First-principles data

formula, case, theory, remark, result
the reaction CH3CH(CH3)NCH2* → CH3CH(CH3)NCH* + H* on Ni/Si-terminated NiSi(010) (axes b < a < c), -, r²SCAN+rVV10//rev-vdW-DF2, the same calculation in rev-vdW-DF2 missed its lab check, activation barrier from the adsorbed reactant 1.17 eV; energy of the transition state relative to the gas-phase reactant -1.75 eV
reaction Ru(dmpd)2* → Ru(dmpd)* + dmpd* on Ru(10-15) precovered with 5.9 O per nm², "1.69 nm² cell, dmpd: 2,4-dimethylpentadienyl", RPBE//rev-vdW-DF2, "the layer rearranges into a higher form than its reference, and a lower one may exist; the search may have missed a lower arrangement of the layer; only an estimate, as no saddle converged; DFT didn't follow the whole path; the reactant is unbound in this method, so this means little; the top lies below the separated reactants or products", activation barrier from the adsorbed reactant -0.05 eV
bond-breaking step HCOOH* → CHOH* + oxygen adatom on iridium (111) with a preadsorbed PF3 density of 2.9 nm⁻², 1.03 nm² cell, rev-vdW-DF2, this method missed its lab check on clean surfaces' barriers, "activation barrier from the adsorbed reactant 0.98 eV; reverse activation barrier from the separately adsorbed products 0.74 eV; energy of the transition state less that on the clean surface, both relative to the gas 0.06 eV"
*CH3N → *CH3 + *N over Pt(111), -, rev-vdW-DF2, this method missed its lab check, activation barrier from the adsorbed reactant 1.77 eV